{"compound": "Zr₂AgAl", "space_group": "I4/mmm, no. 139", "method": "r²SCAN", "Al-site V_zz [×10²¹ V/m²]": -2.23, "EFG asymmetry (Al)": 0.00, "magnitude of the Al quadrupole coupling constant [MHz]": 7.89, "maximum aluminum nuclear quadrupole resonance (NQR) frequency [MHz]": 2.37}
{"compound": "La₂MnScS₅", "space_group": "Cmc2₁, no. 36", "method": "r²SCAN", "Mn-site V_zz [×10²¹ V/m²]": 5.92, "EFG asymmetry (Mn)": 0.22, "magnitude of the Mn quadrupole coupling constant [MHz]": 47.2, "maximum manganese nuclear quadrupole resonance (NQR) frequency [MHz]": 14.0, "Sc-site V_zz [×10²¹ V/m²]": -1.12, "EFG asymmetry (Sc)": 0.48}
{"compound": "RaB₂H₆", "space_group": "R3m, no. 160", "method": "r²SCAN+rVV10", "Ra-site V_zz [×10²¹ V/m²]": 16.1, "EFG asymmetry (Ra)": 0.00}
{"compound": "C₁₄H₁₂Br₂N₂Pb", "space_group": "C2/c, no. 15", "method": "r²SCAN+rVV10", "N-site V_zz [×10²¹ V/m²]": -6.81, "EFG asymmetry (N)": 0.04, "magnitude of the N quadrupole coupling constant [MHz]": 3.37, "maximum nitrogen nuclear quadrupole resonance (NQR) frequency [MHz]": 2.56, "Pb-site V_zz [×10²¹ V/m²]": 20.4, "EFG asymmetry (Pb)": 0.13}
{"compound": "CuPSe", "space_group": "Pnma", "method": "r²SCAN", "Se-site V_zz [×10²¹ V/m²]": 37.5, "EFG asymmetry (Se)": 0.16}
{"compound": "Li₃Tl(NO₃)₄", "space_group": "R32, no. 155", "method": "r²SCAN", "Li-site V_zz [×10²¹ V/m²]": 0.04, "EFG asymmetry (Li)": 0.42, "magnitude of the Li quadrupole coupling constant [MHz]": 0.039, "maximum lithium nuclear quadrupole resonance (NQR) frequency [MHz]": 0.020, "Tl-site V_zz [×10²¹ V/m²]": -8.34, "EFG asymmetry (Tl)": 0.00}
{"compound": "YCo₅P₂", "space_group": "Immm, no. 71", "method": "r²SCAN", "Y-site V_zz [×10²¹ V/m²]": 3.91, "EFG asymmetry (Y)": 0.60, "P-site V_zz [×10²¹ V/m²]": 3.12, "EFG asymmetry (P)": 0.31}
{"compound": "Mn₃VSe₈", "space_group": "R3̄m, no. 166", "method": "r²SCAN+rVV10", "Mn-site V_zz [×10²¹ V/m²]": 0.81, "EFG asymmetry (Mn)": 0.85, "magnitude of the Mn quadrupole coupling constant [MHz]": 6.47, "maximum manganese nuclear quadrupole resonance (NQR) frequency [MHz]": 1.76, "V-site V_zz [×10²¹ V/m²]": -2.43, "EFG asymmetry (V)": 0.00}
{"compound": "CsU2O6", "space_group": "Imma", "method": "r²SCAN+U", "Cs-site V_zz [×10²¹ V/m²]": 0.122, "EFG asymmetry (Cs)": 0.35, "magnitude of the Cs quadrupole coupling constant [MHz]": 0.010, "maximum cesium nuclear quadrupole resonance (NQR) frequency [MHz]": 0.002}
{"compound": "Ti₄CAs₂P", "space_group": "P3̄m1, no. 164", "method": "r²SCAN", "P-site V_zz [×10²¹ V/m²]": 0.27, "EFG asymmetry (P)": 0.00}
{"compound": "Er2Fe2Si2C", "space_group": "C2/m", "method": "r²SCAN", "Fe-site V_zz [×10²¹ V/m²]": -2.75, "EFG asymmetry (Fe)": 0.60, "Si-site V_zz [×10²¹ V/m²]": 3.68, "EFG asymmetry (Si)": 0.74, "C-site V_zz [×10²¹ V/m²]": -2.88, "EFG asymmetry (C)": 0.46}
{"compound": "Na₃Pb₂NbS₆", "space_group": "C2/m, no. 12", "method": "r²SCAN", "Pb-site V_zz [×10²¹ V/m²]": 3.68, "EFG asymmetry (Pb)": 0.40, "Nb-site V_zz [×10²¹ V/m²]": -2.19, "EFG asymmetry (Nb)": 0.10, "magnitude of the Nb quadrupole coupling constant [MHz]": 16.9, "maximum niobium nuclear quadrupole resonance (NQR) frequency [MHz]": 2.82}
{"compound": "YAgO₃", "space_group": "Pbcm, no. 57", "method": "r²SCAN", "Y-site V_zz [×10²¹ V/m²]": 6.59, "EFG asymmetry (Y)": 0.68, "Ag-site V_zz [×10²¹ V/m²]": 1.71, "EFG asymmetry (Ag)": 0.07}
{"compound": "colquiriite-type LiCaNiF₆", "method": "r²SCAN+U", "F-site V_zz [×10²¹ V/m²]": 9.07, "EFG asymmetry (F)": 0.29}
{"compound": "ScFeOs", "space_group": "Imma, no. 74", "method": "r²SCAN", "Sc-site V_zz [×10²¹ V/m²]": -0.62, "EFG asymmetry (Sc)": 0.29, "magnitude of the Sc quadrupole coupling constant [MHz]": 3.31, "maximum scandium nuclear quadrupole resonance (NQR) frequency [MHz]": 0.704, "Fe-site V_zz [×10²¹ V/m²]": -5.67, "EFG asymmetry (Fe)": 0.06}
{"compound": "In₅BrCl₄", "space_group": "I4/m, no. 87", "method": "r²SCAN+rVV10", "Br-site V_zz [×10²¹ V/m²]": -2.38, "EFG asymmetry (Br)": 0.00, "magnitude of the Br quadrupole coupling constant [MHz]": 17.8, "maximum bromine nuclear quadrupole resonance (NQR) frequency [MHz]": 8.89, "Cl-site V_zz [×10²¹ V/m²]": -2.19, "EFG asymmetry (Cl)": 0.87}